Computed values

## ordered W0.5Mo0.5Te2, nanosheet
r²SCAN results
E_vac − E_VBM: 4.9 eV

## ordered As2Se1.5S1.5, nanosheet, +2% uniaxial strain along a shortest lattice vector
HSE06 results
remark: doubtful
E_vac − E_VBM: 6.3 eV

## PtS2SnTe2, nanosheet
PBEsol results
remark: doubtful
E_vac − E_VBM: 4.4 eV

## MgO, sheet
PBEsol results
E_vac − E_VBM: 5.0 eV

## Bi2SSeTe, nanosheet
PBE results
remark: doubtful
E_vac − E_VBM: 5.9 eV

## STeW, nanosheet
PBE results
remark: doubtful
E_vac − E_VBM: 5.5 eV

## molybdenum chloride MoCl3, nanosheet, +2.4% biaxial strain in its plane
PBEsol results
E_vac − E_VBM: 5.3 eV

## Bi2GeSe2Te2, nanosheet
r²SCAN results
remark: doubtful
E_vac − E_VBM: 6.0 eV

## AlB3N2P2, nanosheet, +1.5% biaxial strain in its plane
PBE results
remark: doubtful
E_vac − E_VBM: 5.5 eV

## ZrSnS4, sheet, +1.6% uniaxial strain in its plane, at right angles to a shortest lattice vector
r²SCAN results
E_vac − E_VBM: 6.9 eV

## Ga4SeS3, sheet, +1.6% uniaxial strain in its plane, at right angles to a shortest lattice vector, other dimensions held
LDA results
remark: doubtful
E_vac − E_VBM: 6.3 eV

## GeSe, sheet
LDA results
E_vac − E_VBM: 4.4 eV

## BiSb5Se9, nanosheet, +1.6% uniaxial strain in its plane, at right angles to a shortest lattice vector
WC results
remark: doubtful: the k-points may have missed a band edge, or a crossing of bands
E_vac − E_VBM: 5.5 eV

## AgP2BiSe6, sheet
revPBE+D3(BJ) results
remark: doubtful
E_vac − E_VBM: 5.6 eV

## AsB, nanosheet
r2SCAN+rVV10 results
E_vac − E_VBM: 5.1 eV

## zinc aluminum selenide ZnAl2Se4, nanosheet
SCAN results
E_vac − E_VBM: 4.9 eV